DFT results

With HSE06-D3(BJ)//r2SCAN+rVV10, we obtain for the reaction O-Mn(EtCp)* + NH3 → O-Mn(NH2)* + EtCpH (co-reactant's ligand exchange; following O-H* + Mn(EtCp)2 → O-Mn(EtCp)* + EtCpH; the grafted Mn is bonded to one O and one OH of the surface) on hydroxylated (101) surface of α-cristobalite SiO2, 4.9 OH nm⁻², all single silanols (1.63 nm² cell) (remark: not checked against measurements) an E_ads of the unreacted molecule (negative = bound) of -0.92 eV and an E_rxn at the most stable site found (separated products vs. separated reactants) of 0.70 eV.